When rhombohedral Au2CuSn [R3m] is calculated with SevenNet-0 (machine-learned potential), the bulk modulus is 89 GPa.

We ran r2SCAN on orthorhombic TiPtAu7 [Imm2] and found that its bulk modulus is 132 GPa.

When monoclinic Hf3SnO2 [C2/m] is calculated with SevenNet-0 (machine-learned potential), the bulk modulus is 148 GPa.

We ran r2SCAN on rhombohedral YNi4GaAl2 [R-3m] and found that its bulk modulus is 127 GPa.

We ran SevenNet-0 (machine-learned potential) on tetragonal Ti10FeCo [I4/mmm] and found that its bulk modulus is 129 GPa.

We ran MACE-MPA-0 (machine-learned potential) on monoclinic Ag2CdCl4 [C2/m] and found that its bulk modulus is 16 GPa.

We ran PET-OMAD-S (machine-learned potential) on orthorhombic Pb3YTe4 [Cmmm] (remark: doubtful: it relaxed to a cell whose proportions differ from the given one's by over 8%) and found that its bulk modulus is 39 GPa.

We ran r2SCAN on Ru2CoAl [P4/mmm] and found that its bulk modulus is 230 GPa.

When tetragonal MgPt2Al [P4/mmm] is calculated with PET-OMAD-S (machine-learned potential), the bulk modulus is 148 GPa.

When orthorhombic ordered Cs0.5Na2.5As [Immm] is calculated with PBEsol, the bulk modulus is 15 GPa.

We ran r2SCAN on Sn3SiO8 [C222] and found that its bulk modulus is 182 GPa.

We ran PBEsol on InSb [P63/mmc] and found that its bulk modulus is 54 GPa. Experiment gives InSb (zincblende, F-43m) a bulk modulus of 47 GPa.

We ran PET-OMat-S (machine-learned potential) on triclinic W2Rh2CoAl5 [P1] (ordered P1 structure) and found that its bulk modulus is 170 GPa.

When monoclinic SrCo2NiF8 [P2/m] is calculated with MACE-MPA-0 (machine-learned potential) (remark: not the ground state; doubtful), the bulk modulus is 80 GPa.

When orthorhombic Ag2SiSSe2 [Cmc21] is calculated with PET-OMAD-S (machine-learned potential), the bulk modulus is 54 GPa.

When cubic Hg3SnS4 [Pm-3m] is calculated with LDA, the bulk modulus is 97 GPa.